Calculated properties

r2SCAN ΔSCF on r2SCAN+rVV10 geometries predicts that a surface Zn atom (bonded to 4 O; 1.1 Å below the adsorbate-free surface's top heavy atom) beside intact adsorbed TiCl4 on amorphous InGaZnO4 with a surface OH density of 6.9 nm⁻² (coverage 0.86 per nm²) (remark: its lab check passed, but had no case like this; one small patch, and a learned potential made the glass; the surface is metastable, as it has a lower form; a bond of the surface opens) has a Zn 2p3/2 core-level shift with respect to the substrate line of 0.94 eV, a ΔBE_initial(Zn 2p3/2) vs. substrate peak of 0.78 eV and a final-state (screening) contribution to the Zn 2p3/2 binding energy shift from the substrate line of 0.16 eV.